Simulation summary

Formula; Space group; Theory; Remark; net magnetization [μ_B/atom]
Pb9Ti5O28; P-1; r2SCAN+U+rVV10; -; 0.00
Pt2WO5; Pm; r²SCAN; the magnetic order is undecided; 0.01
BaRuF5; P21/c; r²SCAN; the magnetic order is undecided; 0.00
triclinic AgSiTe2; P-1, triclinic; r2SCAN+rVV10; -; 0.00